Calculated properties

| formula | method | remark | minimum Si-Si separation [Å] |
|---|---|---|---|
| Σ51 (117)[1-10] symmetric tilt grain boundary in diamond-cubic Si | r2SCAN | may depend on the cell's size | 2.30 |